Calculated properties

Within rev-vdW-DF2, substitutional Pd at the Al site 4.2 Å below the Al/Ni-terminated NiAl(110) surface is found to have a height of Pd relative to the top atomic plane of the clean surface of -4.16 Å, an off-site relaxation distance of palladium of 0.01 Å, a shortest Pd–Ni distance of 2.61 Å, a shortest Pd–Al distance of 2.79 Å, a Bader charge of the palladium atom of -0.79 e and a maximal displacement magnitude among host atoms of 0.15 Å.